At the r2SCAN + Boltzmann transport with a constant relaxation time level, Ag7Ca2 [Cmcm] (r2SCAN structure, axes b < a < c) (remark: this method missed its lab check on Hall coefficients for a constant mean free path) shows a 295 K ordinary Hall coeff. (low field, B along a, − for electrons, + for holes) of 2.99 ×10⁻¹⁰ m³/C, an ordinary Hall effect (OHE) coefficient in a weak b-axis magnetic field at 295 K (negative for electrons) of 1.32 ×10⁻¹⁰ m³/C, a low-field ordinary Hall coefficient RH at 295 K for B ∥ c of 4.80 ×10⁻¹⁰ m³/C and a directionally averaged low-field Hall coefficient R0 at T = 295 K of 3.04 ×10⁻¹⁰ m³/C. According to rev-vdW-DF2//r2SCAN+rVV10, the reaction Al(C2H5)2* + F* + Zn(C2H5)2(g) → Al(C2H5)3* + ZnF(C2H5)(g) at a top Al atom (originally bonded to 3 F and 3 O) on fluorinated α-Al2O3(0001), with 10.2 F per nm² (in a rebuilt form of the surface, 1.37 nm² cell) (remark: not checked against measurements; a state may be metastable; the starting site has a lower form; the surface has many rebuilt forms, and lower ones may exist) has an energy of reaction for ligand uptake of 1.10 eV. At the LDA level, Pca2₁ HfO2 with 3.12% Ca on cation sites, compensated by vacancies on 1.56% of O sites ((001) film at +2% biaxial strain, one quasi-random Hf31CaO63 cell, uniform polarization reversal with the polar and spacer layers swapping roles) (remark: not checked against measurements) shows a polarization reversal barrier of 24.0 meV per formula unit, an energy of the switched state relative to the initial state, with the dopant sites unchanged of 13.2 meV per formula unit and a half of the polarisation reversal 2P_s along the c-axis of 47.2 μC/cm2. According to r²SCAN, Ni on W's site at the coherent twin boundary on (112) in W [Im-3m] (remark: not checked against measurements) has a ΔE_seg (site adjacent to the fault plane, nearest position, negative = segregation favored) of -0.138 eV and a ΔE_seg (most favorable site near the fault, negative = segregation favored) of -0.636 eV. According to scalar-relativistic CCSD(T), an isolated neutral Be–Cu atom pair (lowest electronic state found, head-on collision, by centre-of-mass energy) (remark: not checked against measurements) has an internuclear separation at closest approach for E = 1000 eV of 0.2945 Å and an internuclear separation at closest approach for E = 3000 eV of 0.1791 Å. According to optB88-vdW//rev-vdW-DF2, the reaction CH2CC* + O* → CHCC* + OH* on Ru(10-15) (remark: the same calculation in rev-vdW-DF2 missed its lab check; a much lower path may exist) has an Ea relative to separately adsorbed reactants of 1.92 eV. According to r2SCAN+rVV10, the reaction O-H* + HfCpCl3 → O-Hf(C5H5)Cl2* + HCl (HfCpCl3 = trichloro(cyclopentadienyl)hafnium) at a full inhibitor layer of bis(dimethylamino)dimethylsilane (bound by SiMe2(NMe2)2 + H* → SiC4H12N* + C2H7N; 2.1 per nm²), less one molecule per cell, on a-SiO2 slab with 4.1 surface OH per nm² (1.45 nm² cell) (remark: one patch of a glass that a learned potential made; the reference layer relaxed to a lower form; the slab has a lower form) has a d(H–Cl) of the reacting pair at the TS of 1.36 Å, a d(Hf–O) of the reacting pair at the TS of 2.05 Å, a d(O–H) of the reacting pair at the TS of 1.53 Å and a d(Hf–Cl) of the reacting pair at the TS of 2.99 Å. According to RPBE-D3//r2SCAN+rVV10, Ti(OMe)4 adsorbed on Si(100)-(2×1), with one OH and one H on each dimer, and every OH on the same side of the row (coverage 0.85 per nm², reacted: TiC4H13O5 (with OH from the surface, on Si)) (remark: not checked against measurements; counts from the monomer, though the vapour can be largely dimers; other products may be lower) has an energy of reactive adsorption from the gas phase, negative for exothermic adsorption of -0.81 eV. At the HSE level, a platinum-for-silicon substitution in 4H-SiC [P63mc] (on the 2b site with 4 C neighbours at a mean 1.89 Å, with the pure elements as reservoirs) (remark: a hybrid suits this metal reservoir poorly; not checked against measurements) shows a formation energy in the -2 charge state with the Fermi level at the valence band maximum of 9.74 eV. At the GGA-PBEsol level, Pca2₁ ZrO2 with 3.12% Ti on the cation sites (stress-free, one quasi-random Zr31TiO64 cell, uniform polarization reversal with the polar and spacer layers swapping roles) (remark: not checked against measurements; another path to the same state is lower) shows a polarization reversal barrier of 97.0 meV per formula unit. At the CCSD(T)//ωB97X-D3(BJ) level, dissociative electron ionisation of isolated SnOCl2 to SnOCl⁺ + Cl + 2e⁻ (cation rearranged) (remark: not checked against measurements) shows a thermodynamic threshold energy at 0 K of 11.59 eV. According to PBE0-D3(BJ)/SMD//B3LYP-D4, the Al-O bond-breaking step in wet etching of Al2O3 (modeled by the Al(OH)2(H2O)-OAl(OH)2(H2O) cluster) by liquid water (3 further explicit waters, in pure water, hydrolysis) (remark: this method missed its lab check; includes the metal's uptake of water; the metal may hold too few waters; forms with a further bridge, which can be much lower, were left out) has a ΔGRC relative to isolated reactants (T = 25 °C) of -11.5 kJ/mol, a Gibbs free energy of activation for Al–O bond cleavage at 25 °C relative to the separated reactants of 19.4 kJ/mol and a G_rel of the product complex (25 °C, reference: infinitely separated reactants) of -6.8 kJ/mol. At the a collision-limit estimate on CCSD(T)//PBE0-D3(BJ) level, the gas-phase reaction Mo(CO)5(N2) → Mo(CO)4(N2) + CO (remark: not checked against measurements) shows a log₁₀ of the upper-bound high-pressure-limit rate coefficient in s⁻¹ at 200 °C of 1.5, a log₁₀ of the upper-bound high-pressure-limit rate coefficient in s⁻¹ at 300 °C of 4.5 and a log₁₀ of the upper-bound high-pressure-limit rate coefficient in s⁻¹ at 400 °C of 6.6. At the TASK level, D022 Al3Hf [I4/mmm] (D022 structure) (remark: not checked against measurements) shows a ρ₀λ product along a (constant mean free path approximation) of 15.0 ×10⁻¹⁶ Ω m², a c-axis ρ₀λ figure of merit in the constant-mean-free-path approximation of 15.9 ×10⁻¹⁶ Ω m² and a ρλ averaged over directions at constant λ of 15.3 ×10⁻¹⁶ Ω m². According to ωB97M-V/SMD//B3LYP-D4, the aqueous cleavage of the Ge-N bond of Ge(OH)3-NHGeH3 (a cluster model of germanium oxynitride) by F⁻ (3 further explicit waters, etchant at 1 mol/L, associative path) (remark: this method missed its lab check) has an electronic energy ΔE of the third reaction intermediate (adduct) measured from the separated reactants of -50.5 kJ/mol, an electronic energy of TS4 (Ge–N bond cleavage) relative to the separated reactants of -32.5 kJ/mol and an electronic energy change from the isolated reactants to the product complex of -76.9 kJ/mol. According to GGA-PBEsol, lanthanum-doped Hf0.5Zr0.5O2, monoclinic P21/c polymorph, 12.5% cation-site substitution, 3.12% of O sites vacant as compensation (stress-free, one quasi-random Hf14Zr14La4O62 cell) (remark: not checked against measurements) has a shortest pseudocubic lattice parameter of 5.193 Å, a middle pseudocubic lattice parameter of 5.243 Å and a max(apc, bpc, cpc) of 5.336 Å. According to transition-state theory on optB88-vdW//r2SCAN+rVV10, the reaction O-H* + HfCl4 → O-HfCl3* + HCl at a full inhibitor layer of bis(dimethylamino)dimethylsilane (bound by SiMe2(NMe2)2 + H* → SiC4H12N* + C2H7N; 2.0 per nm²) on a-TiO2 slab with 4.1 surface OH per nm² (1.46 nm² cell, gas at 10 Pa) (remark: not checked against measurements; from a constrained structure, not a true saddle; one patch of a glass that a learned potential made; the products lie above the transition state; with estimated vibrations) has an Arrhenius activation energy at 250 °C, relative to the adsorbed state of 0.53 eV, a log10(k/s⁻¹) from the adsorbed state at 250 °C of 8.0 and a log10 of the reactive uptake coefficient at 250 °C of -0.1. At the ωB97X-D3(BJ) level, gaseous NbF4Cl⁺ (doublet, cation of: chlorotetrafluoroniobium) shows a shortest distance from the central niobium atom to a ligand fluorine atom of 1.790 Å, a longest centre–ligand distance r_max(Nb–F) of 1.803 Å, an internuclear separation R(Nb–Cl) of 2.776 Å, a smallest chlorine–niobium–fluorine angle of 75 deg, a widest angle at niobium between Nb–Cl and Nb–F bonds of 176 deg and a minimum F-Nb-F angle of 101 deg. At the PBE0-D3(BJ)//ωB97X-D3(BJ) level, the gas-phase dissociative ionization e⁻ + SiI(NMe2)2 → Si(NMe2)2 + I⁺ + 2 e⁻ (remark: not checked against measurements) shows a thermodynamic threshold energy at 0 K of 12.09 eV. According to RPBE//rev-vdW-DF2, the reaction MoCl* → Mo* + Cl* on Si-terminated tetragonal MoSi2(112) precovered with 7.3 Si per nm² (1.24 nm² cell) (remark: the surface itself rearranges; the layer rearranges into a lower form than its reference; the saddle has no imaginary mode on a rigid slab; the layer rearranges into a higher form than its reference, and a lower one may exist; the search may have missed a lower arrangement of the layer; the products may have a lower form, or attract) has a transition-state energy relative to the separately adsorbed products of 0.36 eV. According to r2SCAN+rVV10, monolayer MoS2 with 8.6 × 10¹⁴ cm⁻² of its sulfur atoms replaced by fluorine (1.40 nm² cell) (remark: a rebuilt layer, which a real surface needn't reach) has a number of cleaved back bonds in the supercell of 4. According to scalar-relativistic ωB97M-V, an isolated neutral Li–Mo atom pair (lowest electronic state found, head-on collision, by centre-of-mass energy) (remark: not checked against measurements) has an internuclear separation at closest approach for E = 1 eV of 1.818 Å, an internuclear separation at closest approach for E = 3 eV of 1.604 Å, an internuclear separation at closest approach for E = 10 eV of 1.233 Å, an internuclear separation at closest approach for E = 30 eV of 0.975 Å, an internuclear separation at closest approach for E = 100 eV of 0.711 Å and an internuclear separation at closest approach for E = 300 eV of 0.501 Å. At the r²SCAN level, interstitial titanium in bixbyite In2O3 [Ia-3] (remark: the spin is unsure; a lower state may be missing) shows a number of unpaired electrons in the +4 charge state of 0.0 and a number of unpaired electrons in the +3 charge state of 1. According to optB88-vdW//r2SCAN+rVV10, the reaction CH3O3S* → CH3O2S* + O* at a full inhibitor layer of methanesulfonic acid (bound by MeSO3H → CH3SO3* + ½ H2; 5.4 per nm²) on Cu(111) (clean surface) (1.48 nm² cell) (remark: r2SCAN+rVV10 missed its lab check on layers' densities and losses; other bonds change too; the initial surface has a lower form; the products may lie far above their lowest places) has a reaction energy to the adsorbed products of 0.65 eV.